Calculated properties

diamond cubic Si (space group Fd-3m), In on Si's site next to interstitial Fe, charge +1, spin 2, about Cs symmetry, nucleus: Si with 4 Si at 2.34 to 2.35 Å, 4.83 Å from the atom with the most spin; DD-PBE0 on HSE06 geometries; site spin magnetisation (Voronoi-cell integration) 0.031 electrons
alpha-quartz silica (space group P3221, no. 154), pair made of an O interstitial and a P-for-Si substitution (O_i–P_Si), charge 0, spin 1/2, about C2 symmetry, nucleus: Si with 4 O at 1.61 to 1.62 Å, 3.2 Å from the atom with the most spin, mean of 2 alike; r²SCAN on HSE06 geometries; site spin magnetisation (Voronoi-cell integration) -0.001 electrons
monoclinic hafnia (space group P21/c, no. 14), Ni in an interstitial position (Ni_i), charge +1, spin 1/2, about Ci symmetry, nucleus: Hf with 7 O at 2.05 to 2.22 Å, 2.93 Å from the atom with the most spin, mean of 2 alike; HSE06; site spin magnetisation (Voronoi-cell integration) -0.002 electrons; d contribution to the site's PAW-sphere spin magnetisation -0.002 electrons
beta-silicon nitride, Cr-for-Si substitution (CrSi), charge -1, spin 3/2, about Cs symmetry, nucleus: Si with 4 N at 1.70 to 1.75 Å, 3.13 Å from the atom with the most spin, mean of 2 alike; HSE06; site spin magnetisation (Voronoi-cell integration) 0.008 electrons; PAW-sphere s spin population of the atom 0.003 electrons; atomic p spin population ρp (PAW sphere) 0.004 electrons; d contribution to the site's PAW-sphere spin magnetisation 0.001 electrons
4H-silicon carbide, pair made of a P-for-Si substitution and an O-for-C substitution (PSi–OC), 4H polytype, charge +2, spin 1/2, on the hexagonal site of C and the quasi-cubic site of Si, about Cs symmetry, nucleus: Si with 4 C at 1.87 to 1.91 Å, 2.91 Å from the atom with the most spin; HSE06; site spin magnetisation (Voronoi-cell integration) 0.027 electrons; PAW-sphere s spin population of the atom 0.004 electrons; atomic p spin population ρp (PAW sphere) 0.010 electrons; d contribution to the site's PAW-sphere spin magnetisation 0.006 electrons
hafnon (hafnium silicate), pair made of H in an interstitial position and a Hf monovacancy (H_i–V_Hf), charge 0, spin 1/2, about C1 symmetry, nucleus: Hf with 8 O at 1.99 to 2.40 Å, 2.4 Å from the atom with the most spin; DD-PBE0 on HSE06 geometries (remark: this charge is never the stable one); site spin magnetisation (Voronoi-cell integration) -0.007 electrons
rutile SnO2 (space group P42/mnm), vacancy of Sn, charge -3, spin 1/2, about C1 symmetry, nucleus: Sn with 6 O at 2.04 to 2.08 Å, 3.97 Å from the atom with the most spin; r²SCAN on HSE06 geometries; site spin magnetisation (Voronoi-cell integration) -0.001 electrons